Q: What does r²SCAN+rVV10 give for (V_S + N) near the interface of monolayer MoS2 with an overlying amorphous Al2O3 film (1.5 Å into the monolayer MoS2 from interface 1) (remark: one site in one model; a broken-symmetry spin state; not checked against measurements)?
A: The N binding energy at fixed charge state q = -1 (free-atom reference, positive = bound) is 6.54 eV and the energy released on binding a free N atom, Fermi level at the conduction band minimum of monolayer MoS2 is 6.54 eV.

Task: estimate the HSE result for V_O + N near the interface of m-HfO2(001) on amorphous SiO2 (2.5 Å into the monoclinic HfO2 from interface 1) (remark: one site in one model; not checked against measurements).
Answer: N binding energy at fixed charge state q = +2 (free-atom reference, positive = bound) 2.13 eV, N binding energy at fixed charge state q = +1 (free-atom reference, positive = bound) 3.85 eV, N binding energy at fixed charge state q = 0 (free-atom reference, positive = bound) 5.43 eV, N binding energy at fixed charge state q = -1 (free-atom reference, positive = bound) 9.08 eV, binding energy (positive if bound) relative to a free N atom (Fermi level at mid-gap of monoclinic HfO2) 5.46 eV and binding energy (positive if bound) relative to a free N atom (Fermi level at the CBM of monoclinic HfO2) 8.90 eV

Task: estimate the HSE result for V_O–N complex near the a-Al2O3/a-InGa3Zn2O8 interface (0.8 Å into the amorphous InGa3Zn2O8 from interface 2) (remark: one site in one model; a lower structure may be missing; the passivant doesn't stay bonded at the defect; includes a wider rearrangement of the stack; an unsure charge correction; not checked against measurements).
Answer: binding energy of N relative to a free N atom (positive if bound), Fermi level at the VBM of amorphous InGa3Zn2O8 7.71 eV and binding energy with respect to atomic N (positive = exothermic binding) at EF = EV + Eg/2 of amorphous InGa3Zn2O8 3.42 eV

Q: What does HISS give for V_O–N complex near the a-SiO2/a-InGaZnO4 interface (0.8 Å into the amorphous InGaZnO4 from interface 1) (remark: one site in one model; a lower structure may be missing; includes a wider rearrangement of the stack; an unsure charge correction; not checked against measurements)?
A: The binding energy of N relative to a free N atom (positive if bound), Fermi level at the VBM of amorphous InGaZnO4 is 10.87 eV and the binding energy with respect to atomic N (positive = exothermic binding) at EF = EV + Eg/2 of amorphous InGaZnO4 is 5.54 eV.

Q: What does HSE give for an O vacancy with added N near the interface of amorphous La2O3 on amorphous HfO2 (0.5 Å into the amorphous HfO2 from interface 1) (remark: one site in one model; a lower structure may be missing; includes a wider rearrangement of the stack; not checked against measurements)?
A: The N binding energy at fixed charge state q = +2 (free-atom reference, positive = bound) is 2.06 eV and the binding energy of N relative to a free N atom (positive if bound), Fermi level at the VBM of amorphous La2O3 is 7.48 eV.

Q: What does HSE give for V_O+N near the SiO2/4H-SiC polar-face interfaces (0.9 Å into the amorphous SiO2 from interface 1, the Si face, (0001), of 4H-SiC against SiO2) (remark: one site in one model; its rebonding leaves an atom further out short of a bond; not checked against measurements)?
A: The N binding energy at fixed charge state q = +2 (free-atom reference, positive = bound) is 4.03 eV and the N binding energy at fixed charge state q = +1 (free-atom reference, positive = bound) is 5.29 eV.